First-principles data

## CaAl2Si2-type BaMg2As2
HSE results
formation energy per atom: -1.09 eV/atom

## palmierite-type strontium phosphate
r²SCAN results
formation energy per atom: -3.16 eV/atom
measured: formation enthalpy -985.4 kcal/mol (298 K)

## BaTh4N5 in P4/nmm
r²SCAN+rVV10 results
formation energy per atom: -1.64 eV/atom

## yttrium oxybromide in Pmmn, No. 59
r²SCAN results
formation energy per atom: -3.17 eV/atom

## CaTiB4 in P6/mmm
GGA-PBE results
formation energy per atom: -0.60 eV/atom

## LaCuAsP in P4/nmm, No. 129
GGA-PBEsol results
formation energy per atom: -0.96 eV/atom

## ThI2F2 in R-3m, No. 166
r²SCAN+rVV10 results
formation energy per atom: -2.85 eV/atom

## KNi2As2 in C2/m, No. 12
r²SCAN results
formation energy per atom: -0.46 eV/atom